Computed values

## orthorhombic GaInBa2O5 [Imma], N on the O site (NO), site 4c at 0.25 0.25 0.25
DD-RSH-CAM results
transition level above valence band (0/-1): 2.36 eV
transition level below conduction band (0/-1): 1.77 eV

## orthorhombic HfEr2S5 [Pnma], Zr on the Er site (ZrEr)
r²SCAN with HSE06 band edges results
remark: further charges may be stable; 4f levels left out
transition level above valence band (+1/0): 1.60 eV
transition level below conduction band (+1/0): 0.47 eV

## chalcopyrite CuAlS2 [I-42d], neutral Al vacancy, Al-rich
r²SCAN results
unrelaxed formation energy: 5.08 eV

## tetragonal SnAlCuSe4 [I-4], N on the Se site (NSe)
HSE06 results
remark: further charges may be stable
transition level above valence band (0/-1): 0.62 eV
transition level below conduction band (0/-1): 0.97 eV

## tetragonal GaZr2 [I4/mcm], (101)-oriented surface, outermost layer Zr, subsurface Ga
r²SCAN results
surface energy: 1.80 J/m2

## hexagonal PbHgCa [P63/mmc], (10-10)-oriented surface, outermost layer HgPb, subsurface 2 Ca
r²SCAN results
outer atoms move out from slab middle (Hg): 0.43 Å
outer atoms move out from slab middle (Pb): 0.18 Å

## trigonal MgCa2O3 [P-3m1], neutral Mg-site vacancy (VMg), Mg-rich
r²SCAN results
unrelaxed formation energy: 10.24 eV

## hexagonal BaLiAs [P-6m2], La on the Ba site (LaBa)
r²SCAN+rVV10 with HSE06 band edges results
unpaired electrons (charge +1): 0.00
unpaired electrons (charge 0): 1

## InRuO4 [P21/c], O migration by the vacancy mechanism, charge: -2, path: the easiest
r²SCAN on a learned potential's paths results
migration barrier: 0.69 eV

## monoclinic Ga2O3, S–F complex (SO–FO)
HSE06 results
remark: the host may rearrange around F_O–S_O(+5); F_O–S_O(+5) may not be converged; shallow levels aren't counted
highest stable charge: 5 e

## monoclinic ZnGeAsP [Cc], Li on the Zn site (LiZn)
r²SCAN with HSE06 band edges results
transition level above valence band (0/-1): 0.03 eV
transition level below conduction band (0/-1): 1.58 eV

## tetragonal TiO2 [I41/amd], O-vacancy-assisted migration of O-site Cl, anatase, 3+ charge state
r²SCAN results
remark: The r2SCAN search in 96 sites also met a path whose top is at only about 1.5 eV
migration barrier (in all three dimensions): 1.84 eV
top of the highest hop in which the guest moves: 1.31 eV

## trigonal ZnMg2P2 [P3m1], Zn-on-P antisite (ZnP), site 1a at 0 0 0.61
r²SCAN with HSE06 band edges results
remark: further charges may be stable
emission width at 300 K (electron capture at charge +1): 0.34 eV

## Al2O3, vacancy-mediated O self-diffusion, corundum, 2+ charge state
HSE06 results
remark: not checked against measurements
migration barrier (one hop, over the third shortest distance, 2.73 Å): 1.97 eV

## cubic Laves phase Fe2Hf, (110)-oriented surface, outermost layer a half layer of Fe, subsurface HfFe
r²SCAN results
mean surface energy: 2.70 J/m²
mean tensile surface stress averaged over directions: 1.5 N/m

## rhombohedral LiSbF6 [R-3], (0001)-oriented surface, outermost layer a half layer of Li, subsurface 3 F
r²SCAN results
filled surface states above valence top: 0.48 eV
tensile surface stress averaged over directions: -0.2 N/m

## monoclinic Sn5S6 [C2/m], (10-1)-oriented surface, outermost layer Sn5S6, subsurface Sn5S6
r²SCAN+rVV10 results
work function: 4.63 eV

## monoclinic V3SrO8 [C2/m], (101)-oriented surface, outermost layer 2 O, subsurface 2 O and V
r²SCAN+U results
moment within spheres of topmost atoms (V): 0.04 μB

## kesterite SnZnAg2S4, Ag-on-Zn antisite (AgZn)
r²SCAN with HSE06 band edges results
remark: further charges may be stable
transition level above valence band (0/-1): 0.68 eV
transition level below conduction band (0/-1): 0.95 eV

## Ba5Sb3F [I4/mcm], F migration by the interstitial mechanism, charge: -1, path: the easiest
r²SCAN+rVV10 on a learned potential's paths results
migration barrier: 0.72 eV

## monoclinic SnCdCu2Se2S2 [C2], Sn-site vacancy (VSn), in the growth that favours it most
r²SCAN with HSE06 band edges results
remark: further charges may be stable
formation energy with Fermi level at valence band top (charge -4): 7.35 eV

## monoclinic In5S7 [C2/m], (001)-oriented surface, outermost layer S, subsurface In and S and, on the other side, outermost layer S, subsurface In
r²SCAN results
mean surface energy: 0.24 J/m²
mean tensile surface stress averaged over directions: 0.6 N/m

## C [Fd-3m], Be on C's site next to a vacancy of C
r²SCAN results
transition level above valence band (+1/0): -0.27 eV
transition level above valence band (0/-1): 1.60 eV
transition level above valence band (-1/-2): 2.32 eV

## olivine Mg2SiO4, Cl on the O site (ClO), site 8d at 0.16 0.53 0.28, in the growth that favours it most
r²SCAN with HSE06 band edges results
formation energy with Fermi level at valence band top (charge +1): -1.71 eV
formation energy with Fermi level at valence band top (charge -1): 9.37 eV